Simulation summary

Q: What does r2SCAN+rVV10 give for B₂H₆ (space group P2₁/c)?
A: The mean force-constant self-term for B is 502 N/m and the mean force-constant self-term for H is 156 N/m.

Task: estimate the DFT (r2SCAN) result for PdK₃H₅ (space group P4/mbm).
Answer: mean force-constant self-term for K 30 N/m, mean force-constant self-term for Pd 289 N/m and mean force-constant self-term for H 66 N/m

Q: What does r2SCAN+rVV10 give for TlLuTe2 (space group R-3m)?
A: The mean force-constant self-term for Tl is 25 N/m, the mean force-constant self-term for Lu is 96 N/m and the mean force-constant self-term for Te is 77 N/m.

Task: estimate the r2SCAN+U result for CaMoO3 (space group P21/c).
Answer: mean force-constant self-term for Ca 115 N/m, mean force-constant self-term for Mo 433 N/m and mean force-constant self-term for O 189 N/m

Task: estimate the DFT (r2SCAN) result for Mg2Pb (space group Fm-3m).
Answer: mean force-constant self-term for Mg 54 N/m and mean force-constant self-term for Pb 90 N/m

Q: What does DFT (r2SCAN) give for pyrochlore Ir₂Y₂O₇?
A: The mean force-constant self-term for Y is 191 N/m, the mean force-constant self-term for Ir is 584 N/m and the mean force-constant self-term for O is 220 N/m.

Q: What does DFT (r2SCAN) give for pyrite-type PbO₂?
A: The mean force-constant self-term for Pb is 261 N/m and the mean force-constant self-term for O is 158 N/m.

Task: estimate the DFT (r2SCAN) result for SrRhIrO6 (space group P312).
Answer: mean force-constant self-term for Sr 85 N/m, mean force-constant self-term for Rh 510 N/m, mean force-constant self-term for Ir 653 N/m and mean force-constant self-term for O 203 N/m

Task: estimate the DFT (r2SCAN) result for CoFeMn₆ (space group P4/mmm).
Answer: mean force-constant self-term for Mn 133 N/m, mean force-constant self-term for Fe 144 N/m and mean force-constant self-term for Co 148 N/m

Q: What does r2SCAN+U give for HTB-FeF3 (space group Cmcm)?
A: The mean force-constant self-term for Fe is 329 N/m and the mean force-constant self-term for F is 129 N/m.

Task: estimate the r2SCAN+rVV10 result for TbCsSiS₄ (space group P2₁2₁2₁).
Answer: mean force-constant self-term for Cs 29 N/m, mean force-constant self-term for Tb 129 N/m, mean force-constant self-term for Si 325 N/m and mean force-constant self-term for S 143 N/m

Task: estimate the r2SCAN+rVV10 result for InAlSe3 (space group Cmc21).
Answer: mean force-constant self-term for In 109 N/m, mean force-constant self-term for Al 166 N/m and mean force-constant self-term for Se 119 N/m